Calculated properties

We ran PET-OMat-S (machine-learned potential) on TaV2Co5 (Cmmm) and found that its mixing enthalpy with respect to Cmmm V3Co5 and Cmmm Ta3Co5 is 36.58 meV per atom.